Relaxed structures from a DFT study of Sc on Au's site at the 1/2⟨110⟩ edge dislocation in Au (Fm-3m)

They can include metastable forms and reference structures, such as a clean host or a free molecule. Learned potentials proposed many of the starting structures, and made any amorphous part.

The defect in the dipole's cell (Au743Sc), relaxed in PBEsol with the first 504 atoms held:
744
Lattice="45.2454 0 0 0.075 28.1256 2.5003 0 0 10.0012" pbc="T T T"
Au 8.725 1.284 0.74
Au 23.876 1.319 0.722
Au 11.742 1.388 0.701
Au 14.77 1.437 0.68
Au 17.816 1.442 0.676
Au 20.855 1.407 0.688
Au 36.059 7.801 0.727
Au 38.954 7.782 0.73
Au 41.85 7.791 0.73
Au 44.748 7.834 0.726
Au 2.397 7.917 0.72
Au 30.279 7.947 0.721
Au 33.164 7.853 0.723
Au 5.265 8.04 0.729
Au 27.429 8.082 0.746
Au 5.706 1.143 0.784
Au 26.898 1.184 0.766
Au 8.085 8.195 0.786
Au 24.631 8.24 0.828
Au 10.857 8.327 0.906
Au 21.872 8.342 0.965
Au 19.122 8.338 1.106
Au 13.607 8.359 1.054
Au 16.362 8.323 1.15
Au 13.216 3.692 1.431
Au 16.287 3.703 1.404
Au 19.368 3.695 1.414
Au 7.133 3.493 1.539
Au 25.469 3.533 1.517
Au 10.166 3.622 1.484
Au 22.427 3.647 1.46
Au 1.121 3.234 1.616
Au 31.498 3.261 1.604
Au 4.117 3.352 1.584
Au 28.494 3.389 1.567
Au 40.397 10.148 1.553
Au 0.866 10.234 1.57
Au 34.683 10.187 1.561
Au 37.539 10.153 1.553
Au 43.256 10.17 1.56
Au 3.706 10.35 1.588
Au 31.834 10.263 1.575
Au 29.002 10.393 1.602
Au 6.524 10.511 1.628
Au 26.188 10.561 1.65
Au 9.333 10.673 1.691
Au 23.378 10.706 1.72
Au 6.395 17.71 1.705
Au 26.344 17.747 1.695
Au 9.23 17.838 1.727
Au 12.082 17.915 1.736
Au 14.941 17.947 1.742
Au 17.8 17.95 1.741
Au 20.657 17.926 1.733
Au 23.508 17.863 1.718
Au 12.148 10.764 1.77
Au 14.959 10.774 1.836
Au 17.758 10.766 1.849
Au 20.563 10.766 1.799
Au 14.734 5.961 2.128
Au 17.836 5.956 2.11
Au 11.62 5.932 2.216
Au 20.948 5.943 2.174
Au 27.104 5.74 2.337
Au 8.536 5.837 2.303
Au 24.056 5.868 2.272
Au 33.065 5.519 2.405
Au 36.009 5.46 2.419
Au 41.877 5.451 2.424
Au 44.818 5.5 2.414
Au 2.53 5.586 2.391
Au 30.101 5.614 2.378
Au 5.511 5.705 2.356
Au 2.242 12.672 2.435
Au 30.476 12.711 2.441
Au 22.379 27.209 2.439
Au 13.37 27.258 2.431
Au 16.373 27.289 2.425
Au 19.377 27.273 2.427
Au 5.064 12.825 2.466
Au 27.656 12.873 2.475
Au 7.881 12.995 2.504
Au 24.837 13.035 2.514
Au 10.707 13.117 2.546
Au 4.35 26.916 2.527
Au 28.402 26.956 2.511
Au 7.366 27.061 2.485
Au 25.385 27.099 2.469
Au 10.372 27.181 2.451
Au 22.01 13.134 2.558
Au 13.537 13.169 2.586
Au 16.361 13.175 2.608
Au 19.182 13.169 2.596
Au 7.691 20.152 2.58
Au 10.581 20.245 2.574
Au 25.055 20.183 2.568
Au 13.479 20.298 2.568
Au 16.376 20.317 2.565
Au 19.271 20.307 2.564
Au 22.166 20.265 2.566
Au 10.233 1.343 3.22
Au 25.387 1.255 3.243
Au 13.253 1.419 3.188
Au 16.292 1.444 3.176
Au 19.338 1.43 3.18
Au 22.366 1.37 3.203
Au 34.611 7.822 3.225
Au 37.507 7.788 3.229
Au 40.402 7.783 3.231
Au 43.299 7.808 3.229
Au 0.952 7.87 3.223
Au 31.719 7.895 3.221
Au 3.836 7.973 3.221
Au 28.848 8.009 3.228
Au 6.682 8.115 3.25
Au 4.198 1.07 3.305
Au 28.408 1.109 3.289
Au 7.216 1.216 3.263
Au 26.023 8.162 3.279
Au 9.475 8.27 3.34
Au 3.63 15.142 3.306
Au 29.1 15.185 3.305
Au 6.448 15.313 3.343
Au 26.282 15.355 3.34
Au 23.248 8.304 3.393
Au 9.273 15.454 3.371
Au 12.109 15.536 3.394
Au 20.619 15.545 3.396
Au 23.454 15.48 3.37
Au 14.947 15.566 3.411
Au 17.783 15.567 3.412
Au 6.047 22.423 3.434
Au 9.021 22.534 3.402
Au 26.699 22.46 3.42
Au 11.973 22.612 3.381
Au 20.78 22.63 3.375
Au 23.728 22.563 3.391
Au 14.911 22.654 3.371
Au 17.844 22.66 3.369
Au 12.233 8.358 3.48
Au 20.498 8.352 3.541
Au 14.983 8.34 3.616
Au 17.743 8.322 3.647
Au 14.748 3.701 3.913
Au 17.829 3.701 3.905
Au 20.9 3.68 3.934
Au 26.984 3.461 4.044
Au 8.648 3.562 4.013
Au 23.95 3.597 3.988
Au 11.689 3.666 3.956
Au 2.616 3.289 4.102
Au 29.999 3.321 4.088
Au 5.622 3.421 4.063
Au 38.968 10.148 4.053
Au 33.257 10.219 4.068
Au 36.11 10.166 4.057
Au 41.827 10.155 4.056
Au 44.685 10.196 4.064
Au 2.288 10.285 4.078
Au 30.415 10.321 4.086
Au 5.117 10.426 4.105
Au 27.593 10.475 4.123
Au 7.929 10.596 4.157
Au 24.784 10.642 4.183
Au 10.74 10.73 4.23
Au 4.986 17.629 4.186
Au 27.755 17.67 4.177
Au 7.81 17.78 4.218
Au 24.928 17.812 4.209
Au 10.655 17.883 4.233
Au 13.511 17.936 4.24
Au 19.228 17.942 4.238
Au 22.084 17.901 4.227
Au 16.371 17.952 4.243
Au 7.445 24.777 4.207
Au 25.305 24.813 4.193
Au 10.434 24.886 4.177
Au 22.317 24.912 4.167
Au 13.409 24.956 4.161
Au 16.376 24.985 4.156
Au 19.343 24.97 4.157
Au 21.971 10.748 4.261
Au 13.555 10.776 4.307
Au 19.159 10.769 4.331
Au 16.359 10.767 4.351
Au 16.286 5.958 4.608
Au 19.389 5.955 4.633
Au 22.508 5.913 4.725
Au 13.179 5.955 4.667
Au 7.017 5.772 4.833
Au 25.588 5.808 4.809
Au 10.07 5.893 4.764
Au 37.477 5.444 4.924
Au 40.41 5.44 4.926
Au 1.049 5.539 4.904
Au 34.539 5.485 4.914
Au 43.346 5.471 4.921
Au 4.016 5.642 4.875
Au 31.586 5.562 4.893
Au 28.608 5.674 4.86
Au 0.826 12.616 4.923
Au 31.89 12.647 4.927
Au 11.871 27.226 4.939
Au 20.878 27.247 4.931
Au 14.871 27.28 4.927
Au 17.875 27.287 4.926
Au 3.654 12.743 4.95
Au 29.065 12.788 4.957
Au 6.472 12.912 4.985
Au 26.247 12.959 4.994
Au 9.293 13.065 5.025
Au 23.424 13.094 5.036
Au 5.859 26.99 5.006
Au 26.892 27.03 4.989
Au 8.871 27.126 4.967
Au 23.88 27.16 4.952
Au 12.122 13.151 5.067
Au 14.95 13.175 5.101
Au 17.771 13.173 5.106
Au 20.595 13.158 5.079
Au 6.256 20.09 5.077
Au 26.49 20.126 5.065
Au 9.134 20.204 5.078
Au 23.612 20.23 5.068
Au 12.03 20.277 5.071
Au 14.928 20.312 5.066
Au 17.823 20.316 5.064
Au 20.719 20.291 5.065
Au 8.725 1.284 5.741
Au 23.876 1.319 5.722
Au 11.742 1.388 5.702
Au 14.77 1.437 5.68
Au 17.816 1.442 5.676
Au 20.855 1.407 5.689
Au 36.059 7.801 5.728
Au 38.954 7.782 5.73
Au 41.85 7.791 5.731
Au 44.748 7.834 5.727
Au 2.397 7.917 5.721
Au 30.279 7.947 5.722
Au 33.164 7.853 5.723
Au 5.265 8.04 5.729
Au 27.429 8.082 5.746
Au 5.706 1.143 5.785
Au 26.898 1.184 5.767
Au 8.085 8.195 5.787
Au 24.631 8.24 5.829
Au 5.039 15.228 5.826
Au 27.692 15.272 5.823
Au 10.857 8.327 5.907
Au 7.859 15.39 5.858
Au 24.869 15.425 5.856
Au 10.69 15.503 5.884
Au 22.037 15.52 5.884
Au 13.528 15.556 5.904
Au 16.365 15.569 5.914
Au 19.2 15.56 5.907
Au 7.538 22.482 5.917
Au 25.21 22.516 5.904
Au 10.499 22.578 5.89
Au 13.443 22.638 5.875
Au 19.311 22.649 5.871
Au 22.252 22.601 5.881
Au 16.378 22.661 5.87
Au 21.872 8.342 5.966
Au 19.122 8.338 6.106
Au 13.607 8.359 6.054
Au 16.362 8.323 6.15
Au 13.216 3.692 6.431
Au 16.287 3.703 6.404
Au 19.368 3.695 6.415
Au 7.133 3.493 6.54
Au 25.469 3.533 6.517
Au 10.166 3.622 6.485
Au 22.427 3.648 6.46
Au 1.121 3.234 6.617
Au 31.498 3.261 6.605
Au 4.117 3.352 6.585
Au 28.494 3.389 6.568
Au 40.397 10.148 6.554
Au 0.866 10.234 6.57
Au 34.683 10.187 6.562
Au 37.539 10.153 6.554
Au 43.256 10.17 6.56
Au 3.706 10.35 6.589
Au 31.834 10.263 6.576
Au 29.002 10.393 6.602
Au 6.524 10.511 6.628
Au 26.188 10.561 6.65
Au 9.333 10.673 6.692
Au 23.378 10.706 6.721
Au 6.395 17.71 6.705
Au 26.344 17.747 6.696
Au 9.23 17.838 6.727
Au 12.082 17.915 6.737
Au 14.941 17.947 6.742
Au 17.8 17.95 6.742
Au 20.657 17.926 6.733
Au 23.508 17.863 6.719
Au 5.942 24.71 6.727
Au 26.807 24.749 6.711
Au 8.942 24.836 6.69
Au 11.923 24.926 6.667
Au 20.829 24.947 6.661
Au 23.809 24.867 6.678
Au 14.893 24.976 6.658
Au 17.859 24.983 6.656
Au 12.148 10.764 6.77
Au 14.959 10.774 6.837
Au 17.758 10.766 6.85
Au 20.563 10.766 6.8
Au 14.734 5.961 7.129
Au 17.836 5.956 7.11
Au 11.62 5.933 7.217
Au 20.948 5.943 7.175
Au 27.104 5.74 7.338
Au 8.536 5.837 7.304
Au 24.056 5.868 7.272
Au 33.065 5.519 7.405
Au 36.009 5.46 7.42
Au 41.877 5.451 7.425
Au 44.818 5.5 7.414
Au 2.53 5.586 7.392
Au 30.101 5.614 7.378
Au 5.511 5.705 7.356
Au 2.242 12.672 7.436
Au 30.476 12.711 7.442
Au 22.379 27.209 7.44
Au 13.37 27.258 7.432
Au 16.373 27.289 7.426
Au 19.377 27.273 7.427
Au 5.064 12.825 7.467
Au 27.656 12.873 7.475
Au 7.881 12.995 7.505
Au 24.837 13.035 7.515
Au 10.707 13.117 7.547
Au 4.35 26.916 7.527
Au 28.402 26.956 7.511
Au 7.366 27.061 7.486
Au 25.385 27.099 7.47
Au 10.372 27.181 7.452
Au 22.01 13.134 7.559
Au 13.537 13.169 7.587
Au 16.361 13.175 7.608
Au 19.182 13.169 7.597
Au 7.691 20.152 7.581
Au 10.581 20.245 7.575
Au 25.055 20.183 7.569
Au 13.479 20.298 7.568
Au 16.376 20.317 7.565
Au 19.271 20.307 7.565
Au 22.166 20.265 7.567
Au 10.233 1.343 8.22
Au 25.387 1.255 8.244
Au 13.253 1.419 8.188
Au 16.292 1.444 8.177
Au 19.338 1.43 8.18
Au 22.366 1.37 8.203
Au 34.611 7.822 8.226
Au 37.507 7.788 8.23
Au 40.402 7.783 8.231
Au 43.299 7.808 8.229
Au 0.952 7.87 8.224
Au 31.719 7.895 8.221
Au 3.836 7.973 8.222
Au 28.848 8.009 8.229
Au 4.198 1.07 8.306
Au 28.408 1.109 8.289
Au 7.216 1.216 8.263
Au 6.682 8.115 8.25
Au 26.023 8.162 8.279
Au 9.475 8.27 8.34
Au 3.63 15.142 8.307
Au 29.1 15.185 8.305
Au 6.448 15.313 8.344
Au 26.282 15.355 8.34
Au 23.248 8.304 8.393
Au 9.273 15.454 8.372
Au 12.109 15.536 8.395
Au 20.619 15.545 8.397
Au 23.454 15.48 8.37
Au 14.947 15.566 8.411
Au 17.783 15.567 8.413
Au 6.047 22.423 8.435
Au 9.021 22.534 8.402
Au 26.699 22.46 8.421
Au 11.973 22.612 8.381
Au 20.78 22.63 8.375
Au 23.728 22.563 8.391
Au 14.911 22.654 8.372
Au 17.844 22.66 8.37
Au 12.233 8.358 8.481
Au 20.498 8.352 8.541
Au 14.983 8.34 8.616
Au 17.743 8.322 8.647
Au 14.749 3.701 8.913
Au 17.829 3.701 8.905
Au 20.9 3.68 8.934
Au 26.984 3.461 9.044
Au 8.648 3.562 9.013
Au 23.95 3.597 8.989
Au 11.689 3.666 8.957
Au 2.616 3.289 9.102
Au 29.999 3.321 9.088
Au 5.622 3.421 9.064
Au 38.968 10.148 9.053
Au 33.257 10.219 9.068
Au 36.11 10.166 9.057
Au 41.827 10.155 9.056
Au 44.685 10.196 9.065
Au 2.288 10.285 9.078
Au 30.415 10.321 9.087
Au 5.117 10.426 9.106
Au 27.593 10.475 9.123
Au 7.928 10.596 9.157
Au 24.784 10.642 9.183
Au 10.74 10.73 9.23
Au 4.986 17.629 9.186
Au 27.755 17.67 9.177
Au 7.81 17.78 9.219
Au 24.928 17.812 9.209
Au 10.655 17.883 9.233
Au 13.511 17.936 9.24
Au 19.228 17.942 9.238
Au 22.084 17.901 9.227
Au 16.371 17.952 9.243
Au 7.445 24.777 9.207
Au 25.305 24.813 9.193
Au 10.434 24.886 9.177
Au 22.317 24.912 9.168
Au 13.409 24.956 9.161
Au 16.376 24.985 9.156
Au 19.343 24.97 9.158
Au 21.971 10.748 9.261
Au 13.555 10.776 9.308
Au 19.159 10.769 9.332
Au 16.359 10.767 9.352
Au 16.286 5.958 9.609
Au 19.389 5.955 9.633
Au 22.508 5.913 9.726
Au 13.179 5.955 9.667
Au 7.017 5.772 9.833
Au 25.588 5.808 9.81
Au 10.07 5.893 9.765
Au 37.477 5.444 9.924
Au 40.41 5.44 9.926
Au 1.049 5.539 9.905
Au 34.539 5.485 9.914
Au 43.346 5.471 9.921
Au 4.016 5.642 9.875
Au 31.586 5.562 9.893
Au 28.608 5.674 9.86
Au 0.826 12.616 9.923
Au 31.89 12.647 9.928
Au 11.871 27.226 9.94
Au 20.878 27.247 9.932
Au 14.871 27.28 9.928
Au 17.875 27.287 9.926
Au 3.654 12.743 9.951
Au 29.065 12.788 9.958
Au 6.472 12.912 9.985
Au 26.247 12.959 9.995
Au 9.293 13.065 10.026
Au 23.424 13.094 10.037
Au 5.859 26.99 10.006
Au 26.892 27.03 9.989
Au 8.871 27.126 9.967
Au 23.88 27.16 9.953
Au 12.122 13.151 10.068
Au 14.95 13.175 10.101
Au 17.771 13.173 10.107
Au 20.595 13.158 10.08
Au 6.256 20.09 10.078
Au 26.49 20.126 10.065
Au 9.134 20.204 10.079
Au 23.612 20.23 10.069
Au 12.03 20.277 10.071
Au 14.928 20.312 10.066
Au 17.823 20.316 10.065
Au 20.719 20.291 10.066
Au 5.039 15.228 10.826
Au 27.692 15.272 10.824
Au 7.859 15.39 10.859
Au 24.869 15.425 10.856
Au 10.69 15.503 10.884
Au 22.037 15.52 10.884
Au 13.528 15.556 10.905
Au 16.365 15.569 10.915
Au 19.2 15.56 10.907
Au 7.538 22.482 10.917
Au 25.21 22.516 10.904
Au 10.499 22.578 10.89
Au 13.443 22.638 10.875
Au 19.311 22.649 10.872
Au 22.252 22.601 10.882
Au 16.378 22.661 10.87
Au 5.941 24.71 11.727
Au 26.807 24.749 11.712
Au 8.942 24.836 11.691
Au 11.923 24.926 11.668
Au 20.829 24.947 11.661
Au 23.809 24.867 11.679
Au 14.893 24.976 11.658
Au 17.859 24.983 11.656
Au 32.927 0.914 0.842
Au 2.692 1.002 0.824
Au 29.917 1.037 0.81
Au 35.928 0.84 0.864
Au 38.932 0.815 0.866
Au 41.935 0.828 0.868
Au 44.932 0.89 0.851
Au 37.453 3.123 1.637
Au 40.42 3.118 1.638
Au 34.482 3.171 1.626
Au 43.389 3.155 1.633
Au 0.772 17.392 1.589
Au 31.971 17.425 1.589
Au 3.581 17.543 1.66
Au 29.161 17.584 1.653
Au 38.999 19.78 2.121
Au 41.754 19.746 2.204
Au 36.246 19.754 2.21
Au 38.944 5.441 2.423
Au 36.144 12.546 2.391
Au 38.979 12.529 2.381
Au 41.815 12.534 2.389
Au 33.306 12.597 2.413
Au 44.655 12.573 2.409
Au 44.507 19.748 2.357
Au 33.493 19.772 2.362
Au 2.027 19.863 2.49
Au 30.725 19.9 2.488
Au 4.833 20.019 2.565
Au 27.915 20.057 2.554
Au 34.453 26.706 2.597
Au 37.479 26.663 2.617
Au 40.524 26.658 2.619
Au 43.55 26.687 2.604
Au 1.331 26.781 2.568
Au 31.424 26.814 2.556
Au 34.748 14.948 3.22
Au 37.576 14.924 3.193
Au 40.397 14.918 3.192
Au 43.226 14.93 3.218
Au 1.189 0.941 3.341
Au 31.423 0.971 3.329
Au 0.808 15.004 3.265
Au 31.921 15.036 3.265
Au 37.425 0.823 3.368
Au 40.438 0.817 3.369
Au 34.414 0.886 3.361
Au 43.447 0.868 3.368
Au 32.761 22.209 3.543
Au 3.039 22.291 3.479
Au 29.704 22.328 3.464
Au 35.95 22.149 3.648
Au 45.224 22.181 3.558
Sc 38.994 22.113 3.678
Au 42.036 22.136 3.656
Au 38.994 17.327 3.944
Au 36.191 17.322 3.978
Au 41.797 17.312 3.976
Au 44.608 17.347 4.048
Au 33.379 17.371 4.049
Au 35.969 3.143 4.134
Au 38.937 3.12 4.134
Au 41.904 3.133 4.138
Au 32.987 3.216 4.121
Au 44.881 3.195 4.13
Au 2.176 17.461 4.128
Au 30.566 17.499 4.124
Au 4.434 24.639 4.249
Au 28.315 24.678 4.233
Au 34.399 24.431 4.343
Au 1.405 24.503 4.301
Au 31.343 24.537 4.287
Au 37.478 24.401 4.388
Au 40.515 24.396 4.392
Au 43.594 24.411 4.352
Au 37.626 19.772 4.658
Au 40.374 19.771 4.652
Au 34.871 19.748 4.784
Au 43.13 19.733 4.778
Au 37.561 12.533 4.885
Au 40.397 12.528 4.884
Au 43.235 12.549 4.898
Au 34.724 12.567 4.901
Au 0.638 19.796 4.928
Au 32.116 19.828 4.93
Au 3.42 19.942 5.037
Au 29.33 19.981 5.03
Au 2.839 26.845 5.049
Au 29.914 26.882 5.035
Au 35.941 26.697 5.116
Au 39.001 26.67 5.12
Au 42.061 26.685 5.121
Au 45.066 26.729 5.086
Au 32.935 26.755 5.076
Au 36.164 14.932 5.705
Au 38.987 14.92 5.689
Au 41.809 14.921 5.704
Au 33.336 14.986 5.744
Au 44.638 14.961 5.742
Au 32.925 0.916 5.849
Au 2.692 1.002 5.824
Au 29.917 1.037 5.81
Au 2.221 15.065 5.786
Au 30.51 15.104 5.786
Au 35.927 0.841 5.864
Au 38.932 0.817 5.859
Au 41.936 0.829 5.868
Au 44.935 0.892 5.858
Au 28.196 22.396 5.94
Au 1.516 22.229 6.017
Au 31.224 22.262 6.001
Au 4.549 22.358 5.955
Au 43.673 22.149 6.083
Au 34.311 22.169 6.069
Au 37.447 22.146 6.173
Au 40.54 22.141 6.177
Au 34.789 17.342 6.511
Au 37.594 17.321 6.458
Au 40.394 17.317 6.456
Au 43.198 17.325 6.508
Au 37.454 3.121 6.638
Au 40.42 3.116 6.64
Au 34.482 3.172 6.629
Au 43.389 3.155 6.635
Au 0.769 17.393 6.589
Au 31.973 17.426 6.588
Au 3.58 17.542 6.66
Au 29.162 17.584 6.654
Au 32.864 24.478 6.815
Au 45.13 24.451 6.827
Au 2.92 24.568 6.774
Au 29.829 24.606 6.76
Au 35.91 24.411 6.866
Au 38.997 24.398 6.889
Au 42.084 24.4 6.873
Au 39 19.772 7.134
Au 36.24 19.758 7.212
Au 41.76 19.75 7.205
Au 38.944 5.439 7.425
Au 36.143 12.546 7.391
Au 38.979 12.529 7.381
Au 41.816 12.535 7.39
Au 33.307 12.601 7.414
Au 44.654 12.576 7.41
Au 33.493 19.777 7.362
Au 44.508 19.753 7.357
Au 2.026 19.862 7.492
Au 30.727 19.899 7.489
Au 4.833 20.02 7.564
Au 27.916 20.058 7.554
Au 34.441 26.713 7.6
Au 37.475 26.662 7.612
Au 40.527 26.657 7.614
Au 43.562 26.694 7.608
Au 1.33 26.782 7.571
Au 31.425 26.814 7.559
Au 37.577 14.921 8.197
Au 40.397 14.916 8.196
Au 43.222 14.936 8.221
Au 34.751 14.954 8.223
Au 1.189 0.941 8.342
Au 31.423 0.971 8.33
Au 0.808 15.003 8.264
Au 31.922 15.036 8.265
Au 37.432 0.816 8.366
Au 40.431 0.81 8.368
Au 34.43 0.87 8.357
Au 43.431 0.852 8.364
Au 32.77 22.21 8.54
Au 3.036 22.291 8.483
Au 29.706 22.328 8.468
Au 35.849 22.15 8.639
Au 42.137 22.137 8.647
Au 45.213 22.183 8.557
Au 38.995 22.138 8.679
Au 38.994 17.331 8.946
Au 36.192 17.331 8.978
Au 41.796 17.321 8.975
Au 44.609 17.348 9.048
Au 33.378 17.373 9.049
Au 35.971 3.139 9.134
Au 38.937 3.116 9.138
Au 41.902 3.129 9.138
Au 32.993 3.21 9.119
Au 44.876 3.189 9.128
Au 2.176 17.46 9.127
Au 30.566 17.498 9.124
Au 4.433 24.638 9.249
Au 28.316 24.678 9.234
Au 1.402 24.504 9.302
Au 31.347 24.537 9.289
Au 34.389 24.436 9.351
Au 37.458 24.396 9.376
Au 40.537 24.391 9.379
Au 43.605 24.417 9.36
Au 37.616 19.767 9.648
Au 40.384 19.764 9.644
Au 43.135 19.737 9.782
Au 34.865 19.752 9.788
Au 37.561 12.532 9.886
Au 40.397 12.526 9.885
Au 43.236 12.546 9.898
Au 34.723 12.565 9.901
Au 0.641 19.796 9.931
Au 32.112 19.827 9.933
Au 3.423 19.941 10.036
Au 29.327 19.98 10.03
Au 2.841 26.845 10.049
Au 29.913 26.882 10.035
Au 35.965 26.678 10.109
Au 39.001 26.659 10.104
Au 42.037 26.666 10.114
Au 45.066 26.729 10.093
Au 32.936 26.755 10.083
Au 36.16 14.929 10.705
Au 38.987 14.92 10.689
Au 41.814 14.918 10.703
Au 33.334 14.987 10.743
Au 44.64 14.962 10.742
Au 2.221 15.064 10.787
Au 30.51 15.104 10.786
Au 28.196 22.396 10.941
Au 1.51 22.23 11.012
Au 31.23 22.264 10.997
Au 4.549 22.358 10.956
Au 43.659 22.149 11.128
Au 34.323 22.169 11.114
Au 37.468 22.141 11.165
Au 40.521 22.136 11.169
Au 34.788 17.344 11.512
Au 37.593 17.318 11.452
Au 40.396 17.313 11.451
Au 43.199 17.326 11.51
Au 32.869 24.477 11.822
Au 45.125 24.45 11.834
Au 2.92 24.568 11.774
Au 29.829 24.605 11.76
Au 35.927 24.403 11.866
Au 38.998 24.389 11.915
Au 42.067 24.392 11.872
